Calculated properties

## matlockite-type ClFSr [P4/nmm], +2.4% biaxial strain in the (001) plane, other dimensions held
revPBE results
mean electron effective mass: 0.59 m_e